Simulation summary

compound & symmetry & method & result \\
\hline
TlLa2SbO7 & Imma & r2SCAN & effective electron mass in the b direction 0.37 m_0; electron effective mass m$_e$* along the c direction 0.42 m_0; effective electron mass in the a direction 0.43 m_0 \\
monoclinic palladium trichloride (PdCl$_3$) & C2/c & r2SCAN & electron effective mass at 12° from c* 0.73 m_0; effective electron mass in the b direction 0.74 m_0; electron effective mass along a direction 12° from [100] 2.7 m_0 \\
monoclinic Na$_5$AmO$_6$ & C2/m & r2SCAN & effective electron mass in the b direction 10 m_0; conduction-band effective mass 10° off the bc-plane normal 14 m_0; effective mass of electrons at an angle of 10° to the crystallographic c axis 24 m_0 \\
C49H26 & P1 & r²SCAN+rVV10 & electron effective mass at 3° from [10−1] 1.4 m_0; electron effective mass at 19° from [1−10] 20 m_0 \\
triclinic C$_{14}$H$_{18}$Cl$_2$N$_2$Pd & P-1 & r²SCAN+rVV10 & electron effective mass at 7° from [111] 5.7 m_0; effective electron mass along a direction 19° from [010] 12 m_0 \\
YFe(AsO4)2 & I-4m2 & r²SCAN+U & electron effective mass in the ab plane 39 m_0; electron effective mass m$_e$* along the c direction 17 m_0 \\
CrH16C8O2Br2 & P-1 & r²SCAN+rVV10 & effective mass of electrons at an angle of 19° to the crystallographic c axis 7.3 m_0; conduction-band effective mass 18° off the bc-plane normal 11 m_0 \\
monoclinic Th(C$_2$O$_4$)$_2$·4H$_2$O & C2/c & r²SCAN+rVV10 & effective mass of electrons at an angle of 4° to the crystallographic c axis 1.8 m_0; conduction-band effective mass 4° off the bc-plane normal 4.3 m_0; effective electron mass in the b direction 5.9 m_0 \\
Cs2RbF3 & Immm & r2SCAN & effective electron mass in the a direction 0.44 m_0; effective electron mass in the b direction 0.45 m_0; electron effective mass m$_e$* along the c direction 0.45 m_0 \\
monoclinic sodium tetraamidogallate (NaGa(NH$_2$)$_4$) & P2$_1$/c & r²SCAN+rVV10 & conduction-band effective mass 2° off the bc-plane normal 0.43 m_0; effective mass of electrons at an angle of 2° to the crystallographic c axis 0.44 m_0; effective electron mass in the b direction 0.47 m_0 \\
tetragonal Hf$_3$Ni$_4$Bi$_2$Sb$_2$ & I-42m & r2SCAN & electron effective mass in the ab plane 1.1 m_0; electron effective mass m$_e$* along the c direction 0.42 m_0 \\
C13H12AgN3S2 & P-1 & r²SCAN+rVV10 & effective mass of electrons (9° from the normal to the a–c plane) 1.5 m_0; electron effective mass along a direction 9° from [100] 4.9 m_0 \\
tetragonal Mg$_2$RuO$_4$ & P4$_1$22 & r2SCAN & electron effective mass m$_e$* along the c direction 12 m_0 \\
triclinic FrBrCl$_3$ & P1 & r²SCAN+rVV10 & effective mass of electrons in the [1−10] direction 0.21 m_0 \\
monoclinic MnNbCl$_6$ & C2/c & r²SCAN+U+rVV10 & conduction-band effective mass 24° off the bc-plane normal 4.2 m_0; electron effective mass at 4° from [10−1] 7.2 m_0; effective electron mass in the b direction 15 m_0 \\
triclinic K$_2$NbSi$_6$O$_{15}$ & P-1 & r2SCAN & electron effective mass at 7° from [110] 12 m_0 \\
Ca2N2S & C2/c & r2SCAN & effective electron mass in the b direction 0.79 m_0; electron effective mass along a direction 7° from [100] 1.4 m_0; electron effective mass at 7° from c* 3.2 m_0 \\
tetragonal Na$_2$GaBSe$_4$ & I-4 & r2SCAN & electron effective mass in the ab plane 0.27 m_0; electron effective mass m$_e$* along the c direction 0.29 m_0 \\
monoclinic Li$_2$Y$_2$PaSe$_6$ & C2/m & r²SCAN+rVV10 & electron effective mass at 11° from [10−1] 0.60 m_0; effective electron mass in the b direction 0.73 m_0; electron effective mass at 9° from [101] 0.79 m_0 \\
monoclinic MgNiGe$_2$O$_6$ & C2/c & r²SCAN+U & effective mass of electrons at an angle of 15° to the crystallographic c axis 0.35 m_0; m$_e$* perpendicular to that axis 0.38 m_0 \\
orthorhombic MnScInSe$_3$ & Cmcm & r²SCAN+rVV10 & electron effective mass m$_e$* along the c direction 1.0 m_0; effective electron mass in the a direction 1.6 m_0; effective electron mass in the b direction 1.8 m_0 \\
PbPdCl4 & I-4m2 & r²SCAN+rVV10 & electron effective mass in the ab plane 0.68 m_0; electron effective mass m$_e$* along the c direction 13 m_0 \\
tetragonal Ba$_2$MoO$_5$ & I4mm & r2SCAN & electron effective mass in the ab plane 4.3 m_0; electron effective mass m$_e$* along the c direction 2.4 m_0 \\
orthorhombic bromine pentafluoride (BrF$_5$) & Cmc2$_1$ & r²SCAN+rVV10 & electron effective mass m$_e$* along the c direction 1.3 m_0; effective electron mass in the a direction 7.2 m_0; effective electron mass in the b direction 23 m_0 \\